Computed values

hexagonal titanium arsenide in P6_3/mmc
functional: phonons alone in r2SCAN, at 300 K
electron λ_mfp (300 K, r2SCAN, any SOC correction applied): 6.8 nm
phonon contribution to the electrical resistivity at 300 K at the r2SCAN level, with any spin-orbit coupling (SOC) correction included: 36.56 μΩ·cm

β-TiCu3, (021) face
functional: r2SCAN
surface energy σ: 1.83 J/m^2

Mo3Os2C in P4132
functional: r2SCAN
magnetization M: 0.00 μ_B/atom

tetragonal magnesium arsenide (MgAs2) in I4_122
functional: r2SCAN+rVV10
modulus of rigidity: 20 GPa
E: 52 GPa

monoclinic intermetallic Mg5Ru in C2/m
functional: r2SCAN, with independent particles
193 nm k value of the film: 1.69
n (film, λ = 193 nm): 0.57
thickness for OD 3 at 193 nm: 70 nm

tetragonal intermetallic ThPd5Ag2 in I4/mmm, (112) face
functional: r2SCAN+rVV10
E_vac − EF: 4.06 eV

CaGa2O4 in P21/c
functional: r2SCAN
modulus of rigidity: 41 GPa
E: 105 GPa

HfZr5N6 in C2/m
functional: Meep, on r2SCAN
extinction ratio of the wire grid at 365 nm: 0.2 dB
wire grid polarizer transmission (365 nm): 41 %

tetragonal dihafnium silicide in I4/mcm
functional: the Boltzmann equation for a metal (r2SCAN, scaled by Ziman's formula, with PBEsol's spin-orbit correction)
ρph(77 K) from Ziman's formula (r2SCAN, with any SOC correction): 3.81 μΩ·cm

cubic vanadium aluminum carbide (V3Al2C) in P4_132
functional: r2SCAN
defect-free London length λL calculated with r2SCAN, including the spin-orbit correction if any: 115 nm
clean-limit coherence length (r2SCAN, with any SOC correction): 432 nm
λ × mean-squared phonon energy from r2SCAN (SOC correction included, if any): 475 meV²
Allen–Dynes logarithmic average frequency: 30.4 meV

rhombohedral intermetallic Mg2MnGa6 in R-3m
functional: r2SCAN
magnetization M: 0.00 μ_B/atom

D019 Fe3Ga in P63/mmc, (21-30) surface
functional: r2SCAN
E_vac − EF: 4.32 eV